compound	symmetry	method	remark	result
ZnAuSc	P6̄2m, no. 189	r2SCAN	-	stiffness coefficient c11 159 GPa; stiffness coefficient c12 97.3 GPa; stiffness coefficient c13 92.9 GPa; stiffness coefficient c33 111 GPa; stiffness coefficient c44 48.4 GPa
Ga₄Pt₅Y₂	Fmmm, no. 69	r2SCAN	-	stiffness coefficient c11 284 GPa; stiffness coefficient c12 80.8 GPa; stiffness coefficient c13 116 GPa; stiffness coefficient c22 198 GPa; stiffness coefficient c23 99.8 GPa; stiffness coefficient c33 228 GPa
NbZrMn₂O₈	Cmmm, no. 65	r2SCAN+U	-	stiffness coefficient c11 475 GPa; stiffness coefficient c12 21.7 GPa; stiffness coefficient c13 111 GPa; stiffness coefficient c22 330 GPa; stiffness coefficient c23 144 GPa; stiffness coefficient c33 459 GPa
Sc4Ru7Si6	Im-3m	r2SCAN	-	stiffness coefficient c11 296 GPa; stiffness coefficient c12 127 GPa; stiffness coefficient c44 94.1 GPa
sinnerite (Cu₆As₄S₉)	-	r2SCAN	-	stiffness coefficient c45 9.7 GPa; stiffness coefficient c46 -0.6 GPa; stiffness coefficient c56 -0.4 GPa
CrF₃	P4/mbm, no. 127	r2SCAN+U	-	stiffness coefficient c11 113 GPa; stiffness coefficient c12 61.5 GPa; stiffness coefficient c13 11.9 GPa; stiffness coefficient c33 336 GPa; stiffness coefficient c44 28.9 GPa; stiffness coefficient c66 130 GPa
Sn₂SrF₆	C2/c, no. 15	r2SCAN	elastically unstable	stiffness coefficient c44 -1.5 GPa; stiffness coefficient c55 12.2 GPa; stiffness coefficient c66 26.4 GPa; stiffness coefficient c15 -6.4 GPa; stiffness coefficient c25 -3.6 GPa; stiffness coefficient c35 -1.2 GPa
CuZrMg	I4mm, no. 107	r2SCAN	-	stiffness coefficient c11 113 GPa; stiffness coefficient c12 59.2 GPa; stiffness coefficient c13 57.3 GPa; stiffness coefficient c33 110 GPa; stiffness coefficient c44 55.7 GPa; stiffness coefficient c66 41.1 GPa
VPrO₃	P2₁/c, no. 14	r2SCAN+U	-	stiffness coefficient c11 303 GPa; stiffness coefficient c12 155 GPa; stiffness coefficient c13 128 GPa; stiffness coefficient c22 236 GPa; stiffness coefficient c23 138 GPa; stiffness coefficient c33 271 GPa
MgB2O4	C2/c	r2SCAN	-	stiffness coefficient c46 -42.4 GPa
ZnAlCr4S8	F-43m	r2SCAN	-	stiffness coefficient c11 137 GPa; stiffness coefficient c12 66.9 GPa; stiffness coefficient c44 52.6 GPa
ZrTa3N6	P21/m	r2SCAN	-	stiffness coefficient c46 2.1 GPa